Within DFT-r2SCAN, SrSeF in Immm is found to have an electric field gradient Vzz at Sr of -5.53 ×10²¹ V/m², a quadrupole asymmetry parameter for strontium of 0.03, a size of the Sr NMR quadrupolar coupling CQ of 40.8 MHz, a position of the highest-frequency peak in the strontium NQR spectrum of 6.80 MHz, an electric field gradient Vzz at Se of 58.4 ×10²¹ V/m² and a quadrupole asymmetry parameter for selenium of 0.02.

Al2TiBr8 in C2/c was studied in r²SCAN+U+rVV10, where its spacing between the uppermost valence band and the next one of like spin equals 0.01 eV.

Nb14PtSn in Cmmm was studied in DFT-r2SCAN, where its formation energy equals -0.1 eV/atom.

Al₉Hf₂Ni₃ in C2/c was studied in DFT-r2SCAN, where its Ni–Al nearest-neighbor distance equals 2.38 angstrom and its Hf–Al nearest-neighbor distance equals 2.85 angstrom.

Within DFT-r2SCAN, As₂InZn₂ in P3̄m1 is found to have an electric field gradient Vzz at Zn of 1.56 ×10²¹ V/m², a quadrupole asymmetry parameter for zinc of 0.00, a size of the Zn NMR quadrupolar coupling CQ of 4.59 MHz, a position of the highest-frequency peak in the zinc NQR spectrum of 1.38 MHz, an electric field gradient Vzz at In of 0.43 ×10²¹ V/m² and a quadrupole asymmetry parameter for indium of 0.00.

HfTiCAs in P-3m1 was studied in DFT-r2SCAN, where its formation energy equals -1.0 eV/atom.

AsSbSc₂Ti₂ in I4mm was studied in DFT-r2SCAN, where its shear modulus G equals 62.2 GPa, its Young's modulus (Y) equals 155 GPa, its Poisson's ratio ν equals 0.25, its ρ equals 5.43 g cm⁻³, its bulk modulus under hydrostatic loading equals 101 GPa and its AU equals 0.60.

OSc₃Zn in P6₃/m was studied in DFT-r2SCAN, where its m(Sc) equals 0.16 Bohr magnetons and its m(Zn) equals -0.03 Bohr magnetons.

Within DFT-r2SCAN, Ge₃HfLa in P6₃/mmc is found to have a Ge 4s PDOS per atom integrated over occupied states of 1.3, an occupied Ge 4s band centre relative to EF of -8.85 eV, a Ge 4p PDOS per atom integrated over occupied states of 2.8 and an occupied Ge 4p band centre relative to EF of -2.98 eV.

Within DFT-r2SCAN, AlCaInS₄ in Cmcm is found to have a bulk elastic modulus of 56 GPa.

Within DFT-r2SCAN, Au₄Zr in Pnma is found to have a free-carrier plasma frequency of 3.53 eV, an rms electron group velocity at EF of 4.89 ×10⁵ m/s, a resistivity–mean free path product (ρλ) of 21.5 ×10⁻¹⁶ Ω m², a minimum unscreened plasma frequency of 3.09 eV, a largest principal value of ωp of 4.21 eV and a resistivity scaling figure of merit ρλ for the best axis of 16.4 ×10⁻¹⁶ Ω m².

Within DFT-r2SCAN, the 119Sn Mössbauer spectrum of La₈SSn₅ in I4̄ is found to have a ⟨δ⟩ relative to CaSnO₃ or SnO₂ of 1.92 mm/s.